GGA-PBE gives FeCoNi (Imm2, No. 44) (+3% biaxial strain in the (001) plane) a volume of 11.6 Å³/atom.
GGA-PBE gives InAlP2 (P3m1, No. 156) a volume of 23.5 Å³/atom.